Simulation summary

| crystal | symmetry | system | method | remark | result |
|---|---|---|---|---|---|
| W2Nb | Cmcm | -2.4% biaxial strain parallel to (100) | DFT (LDA) | - | near-Fermi-level density of states (DOS, window half-width ≈ 0.2 eV) 0.415 states/eV per atom; E_strain 31.66 meV/atom; avg. in-plane stress (+ = tension) -13.42 GPa |
| Mg2Zr2Hg | I4/mmm | - | DFT-HSE06 | - | near-Fermi-level density of states (DOS, window half-width ≈ 0.2 eV) 0.702 states/eV per atom; Voigt–Reuss–Hill shear modulus 28.68 GPa; Young's modulus (Voigt–Reuss–Hill average) 75.71 GPa; elastic stiffness constant C11 88.46 GPa; elastic stiffness constant C12 72.34 GPa; elastic stiffness constant C13 57.07 GPa |
| Ta2GaC MAX phase | P63/mmc | +2.4% biaxial strain parallel to (0001) | DFT (LDA) | - | near-Fermi-level density of states (DOS, window half-width ≈ 0.2 eV) 0.408 states/eV per atom; E_strain 15.63 meV/atom; avg. in-plane stress (+ = tension) 7.001 GPa |
| GaAl4Sb2N3 | C2 | - | DFT-PBEsol | - | near-Fermi-level density of states (DOS, window half-width ≈ 0.2 eV) 0.243 states/eV per atom |
| VNi6In | P4/mmm | - | DFT-r2SCAN | - | near-Fermi-level density of states (DOS, window half-width ≈ 0.2 eV) 0.330 states/eV per atom |
| MgIrCuGa | F-43m | - | SG4 | - | near-Fermi-level density of states (DOS, window half-width ≈ 0.2 eV) 0.372 states/eV per atom; Fermi velocity averaged over the Fermi surface 7.862 10⁵ m/s; Voigt–Reuss–Hill shear modulus 33.51 GPa; Young's modulus (Voigt–Reuss–Hill average) 93.69 GPa; elastic stiffness constant C11 159.0 GPa; elastic stiffness constant C12 149.5 GPa |
| Ba2Zn | Amm2 | - | HISS | - | near-Fermi-level density of states (DOS, window half-width ≈ 0.2 eV) 0.768 states/eV per atom; Fermi velocity averaged over the Fermi surface 3.536 10⁵ m/s |
| PdPt5Fe2 | I4/mmm | - | DFT-r2SCAN | not the ground state | near-Fermi-level density of states (DOS, window half-width ≈ 0.2 eV) 0.698 states/eV per atom; DOS spin polarization near E_F -30.87 %; highest spin magnetic moment among all atomic sites 3.571 μB |
| Mo2Ru3Ni | P3m1 | [11-20]–[1-100] shear strain: +0.75% | OFR2 | - | near-Fermi-level density of states (DOS, window half-width ≈ 0.2 eV) 1.063 states/eV per atom |
| AuZnGe | F-43m | - | AM05 | - | near-Fermi-level density of states (DOS, window half-width ≈ 0.2 eV) 0.285 states/eV per atom; Fermi velocity averaged over the Fermi surface 10.66 10⁵ m/s; Voigt–Reuss–Hill shear modulus 15.39 GPa; Young's modulus (Voigt–Reuss–Hill average) 43.88 GPa; elastic stiffness constant C11 109.6 GPa; elastic stiffness constant C12 93.20 GPa |
| TaCo2Cu | P4/mmm | - | DFT-HSE06 | - | near-Fermi-level density of states (DOS, window half-width ≈ 0.2 eV) 0.143 states/eV per atom |
| 4H-Ag | P63/mmc | +2% biaxial strain in the (0001) plane, other dimensions held | optB88-vdW | - | near-Fermi-level density of states (DOS, window half-width ≈ 0.2 eV) 0.279 states/eV per atom; Fermi velocity averaged over the Fermi surface 13.84 10⁵ m/s; avg. in-plane stress (+ = tension) 4.481 GPa |
| Lu2PdAg | P4/mmm | - | rev-vdW-DF2 | - | near-Fermi-level density of states (DOS, window half-width ≈ 0.2 eV) 0.653 states/eV per atom |
| Ti6N | P-31m | - | DFT-HSE06 | - | near-Fermi-level density of states (DOS, window half-width ≈ 0.2 eV) 0.438 states/eV per atom |
| In | I4/mmm | -1.5% biaxial strain parallel to (100) | HISS | - | near-Fermi-level density of states (DOS, window half-width ≈ 0.2 eV) 0.359 states/eV per atom; Fermi velocity averaged over the Fermi surface 18.39 10⁵ m/s |
| Zn2InAl2 | I4/mmm | - | vdW-DF-cx | - | near-Fermi-level density of states (DOS, window half-width ≈ 0.2 eV) 0.273 states/eV per atom |
| Zr4GaSi | I422 | - | WC | - | near-Fermi-level density of states (DOS, window half-width ≈ 0.2 eV) 0.745 states/eV per atom |
| Ba2SnGe | Amm2 | +1.5% biaxial strain in the (001) plane | DFT-PBEsol | - | near-Fermi-level density of states (DOS, window half-width ≈ 0.2 eV) 0.369 states/eV per atom; Fermi velocity averaged over the Fermi surface 2.910 10⁵ m/s; E_strain 2.772 meV/atom; avg. in-plane stress (+ = tension) 0.889 GPa |
| Ru2IrSi3 | P4/mmm | - | DFT-PBEsol | - | near-Fermi-level density of states (DOS, window half-width ≈ 0.2 eV) 0.530 states/eV per atom; Voigt–Reuss–Hill shear modulus 63.31 GPa; Young's modulus (Voigt–Reuss–Hill average) 176.3 GPa; elastic stiffness constant C11 317.8 GPa; elastic stiffness constant C12 295.8 GPa; elastic stiffness constant C13 208.0 GPa |
| Ba2In3Ge | R-3m | - | DFT-PBEsol | - | near-Fermi-level density of states (DOS, window half-width ≈ 0.2 eV) 0.447 states/eV per atom; Voigt–Reuss–Hill shear modulus 27.40 GPa; Young's modulus (Voigt–Reuss–Hill average) 67.39 GPa; elastic stiffness constant C11 81.27 GPa; elastic stiffness constant C12 24.55 GPa; elastic stiffness constant C13 23.37 GPa |
| Pd2Au2Zn | I4/mmm | - | SCAN | - | near-Fermi-level density of states (DOS, window half-width ≈ 0.2 eV) 0.258 states/eV per atom |
| CuAl3 | P2/c | - | DFT-HSE06 | doubtful: the k-mesh, or the interpolation on it, may be too coarse | near-Fermi-level density of states (DOS, window half-width ≈ 0.2 eV) 0.351 states/eV per atom |
| SrAu2ZnGa | I-4m2 | - | HSE12s | - | near-Fermi-level density of states (DOS, window half-width ≈ 0.2 eV) 0.417 states/eV per atom |
| CaPtGeH | P4/nmm | - | DFT-PBEsol | - | near-Fermi-level density of states (DOS, window half-width ≈ 0.2 eV) 0.431 states/eV per atom; elastic stiffness constant C11 106.0 GPa; elastic stiffness constant C12 16.76 GPa; elastic stiffness constant C13 40.62 GPa; elastic stiffness constant C33 87.34 GPa; elastic stiffness constant C44 51.76 GPa |